Calculated properties

According to LC-ωPBE-D3(BJ)/SMD//B3LYP-D4 with no outer waters, the aqueous equilibrium [Ag(H2O)5]⁺ + Cl⁻ ⇌ [AgCl(H2O)2] + 3 H2O (remark: the same calculation in ωB97M-V/SMD missed its lab check; the method's mean absolute error on like measurements is 8.8 log units; a structure keeps a stray imaginary mode) has a log K for binding at 25 °C of 14.2.

According to LC-ωPBE-D3(BJ)/SMD//B3LYP-D4 with no outer waters, the complexation equilibrium [TiCl₂(H₂O)₄]²⁺ + Cl⁻ ⇌ [TiCl₃(H₂O)₃]⁺ + H₂O in water (remark: the same calculation in ωB97M-V/SMD missed its lab check; the method's mean absolute error on like measurements is 8.8 log units) has a log K for binding at 25 °C of 15.9.

According to PBE0-D3(BJ)/SMD//B3LYP-D4 with no outer waters, the reaction [Mn(H₂O)₆]²⁺ + C₂H₂N₃⁻ ⇌ [Mn(C₂H₂N₃)(H₂O)₅]⁺ + H₂O in aqueous solution (ligand, in any protonation state: 1,2,4-triazole) (remark: the same calculation in ωB97M-V/SMD missed its lab check; the method's mean absolute error on like measurements is 8.8 log units) has a log K for binding at 25 °C of 9.0.

According to ωB97M-V/C-PCM//B3LYP-D4 with no outer waters, aqueous complex formation ([Pd(H₂O)₄]^2+ + SO₄^2- = [Pd(SO₄)(H₂O)₃] + H₂O) (ligand, in any protonation state: sulfate) (remark: the same calculation in ωB97M-V/SMD missed its lab check) has a log K for binding at 25 °C of 24.3.

According to ωB97M-V/C-PCM//B3LYP-D4 with no outer waters, the aqueous-phase ligand substitution [Ba(H₂O)₉]²⁺ + C₂H₃O₂⁻ → [Ba(C₂H₃O₂)(H₂O)₇]⁺ + 2 H₂O (ligand, in any protonation state: acetate) (remark: the same calculation in ωB97M-V/SMD missed its lab check) has a log K for binding at 25 °C of 6.2.

According to ωB97M-V/SMD//B3LYP-D4 with 12 explicit outer waters, the reaction of [Fe(NO₃)₂(H₂O)₄]⁺ with NO₃⁻ in water yielding dissolved [Fe(NO₃)₃(H₂O)₂] plus 2 H₂O (ligand, in any protonation state: nitrate) (remark: this method missed its lab check; the method's mean absolute error on like measurements is 1.8 log units) has a log K for binding at 25 °C of 1.0 and a ΔrG⦵(25 °C) of -5.6 kJ/mol.

At the ωB97M-V/C-PCM//B3LYP-D4 with no outer waters level, the aqueous equilibrium [Cu(H2O)6]²⁺ + SO3²⁻ ⇌ [Cu(SO3)(H2O)3] + 3 H2O (ligand, in any protonation state: sulfite) (remark: the same calculation in ωB97M-V/SMD missed its lab check) shows a log K for binding at 25 °C of 26.5.